- reaction of GeH₄ with (CH₃)₂NNH₂ to form GeH₃NHN(CH₃)₂ and H₂ in the gas phase: ωB97X-D3(BJ) Ge-N distance (new bond, first product) 1.84 Å, first-product Mayer bond order for the newly created Ge–N bond 1.03, charge on Ge in the first product from Hirshfeld population analysis 0.33 e, interatomic distance for the second product's new H-H bond 0.76 Å, Mayer bond index for the second product's new H-H bond 1.00